Compound  System  Functional  Remark  Electron affinity [eV]
InTe  2D sheet, untwisted bilayer, Te facing a hollow of the other layer  HSE06  -  3.78
MoS<sub>2</sub>  2D sheet, 2L, θ = 180°, S atop Mo  PBE  -  4.22
Y<sub>2</sub>Te<sub>2</sub>Se  2D sheet, bilayer, parallel stacking, Te over Te  r²SCAN+D3(BJ)-ATM  -  4.90
In2SeS  sheet, two layers, turned 180°, Se over S  r²SCAN+D4  doubtful  4.64
ordered In<sub>0.5</sub>Ga<sub>0.5</sub>S  2D sheet  r²SCAN+D3(BJ)  doubtful  4.13
WSTe  2D sheet, bilayer, 0° twist, S atop Te  HSE06  doubtful  2.91
SnS2  sheet, two layers, parallel, S over S  PBE+D3(BJ)  -  5.23
WSeTe  sheet, two layers, turned 180°, Se over Te  HSE03  doubtful  3.20
WS<sub>2</sub>  2D sheet, bilayer, 180° twist, S on top of S  rev-vdW-DF2  -  3.98
BiSbSe<sub>2</sub>Te  2D sheet, bilayer, 0° twist, Se atop Te  PBE+D3(BJ)  -  4.73
Bi2Se2Te  sheet, two layers, turned 180°, Se over Te  PBE+D3(BJ)  -  4.71
MoTe<sub>2</sub>  2D sheet, untwisted bilayer, Te facing a hollow of the other layer  optB88-vdW  doubtful  4.05
VTeSe  2D sheet  vdW-DF  doubtful  4.72
GaS  2D sheet, bilayer, 180° twist, S above a hollow site  HSE03  -  3.70
InS  2D sheet, bilayer, 180° twist, S above a hollow site  r²SCAN+D3(BJ)  -  4.60
ordered In<sub>0.5</sub>Ga<sub>0.5</sub>Se<sub>0.5</sub>Te<sub>0.5</sub>  2D sheet, 2L, θ = 180°, Se atop In  PBE0@PBE  doubtful  4.05
Sb2SeTe2  sheet, two layers, parallel, Se over a deeper Te  HSE06  doubtful  4.05
BiSbS<sub>3</sub>  2D sheet, bilayer, 0° twist, S atop Bi  PBE+D3(BJ)  doubtful  5.27
PtO2  sheet  PBE+D3(BJ)  -  5.30
SnZnSe<sub>2</sub>  2D sheet, bilayer, 0° twist, Se atop Zn  LDA  doubtful  5.95
CdF<sub>2</sub>  2D sheet, bilayer, 180° twist, F on top of F  PBE+D3(BJ)  -  5.15
MoSSe  2D sheet  PBE+D3(BJ)  doubtful  4.30
HfSe<sub>2</sub>  2D sheet, bilayer, 180° twist, Se above a hollow site  rSCAN  -  5.61
MoSe<sub>2</sub>  2D sheet, bilayer, 180° twist, Se on top of Se  vdW-DF  -  4.02
BiSbSTe<sub>2</sub>  2D sheet  RPBE+D3  doubtful  4.26
GeSb<sub>2</sub>Se<sub>4</sub>  2D sheet  r²SCAN+rVV10  doubtful  4.72
Sb<sub>2</sub>Se<sub>2</sub>Te  2D sheet, 2L, θ = 180°, Se atop Te  r2SCAN  doubtful  4.07
BN  2D sheet, bilayer, 0° twist, N atop B  PBE+D2  doubtful  1.28
CuI  2D sheet, bilayer, 180° twist, I on top of I  HSE03  -  2.53
Bi<sub>2</sub>Te<sub>2</sub>Se  2D sheet  PBE+D3(BJ)  -  4.44
SbGaSe2S  sheet, two layers, parallel, Se over Se  PBE+D3  doubtful  4.84
InGaO2  sheet, two layers, parallel, O over O  PBE+D3(BJ)  doubtful: the smearing may have much effect on the result  7.24